Simulation summary

SrNbO$_3$ (R$\bar{3}$c, #167) | rSCAN (remark: doubtful: it includes the strain energy of another functional's geometry) | energy per atom referenced to the I4/mcm structure -0.010 meV per atom
Al$_2$Cu (I4$_1$/amd, #141) | PET-OMAD-S (machine-learned potential) | energy per atom referenced to the I4/mcm structure 69.13 meV per atom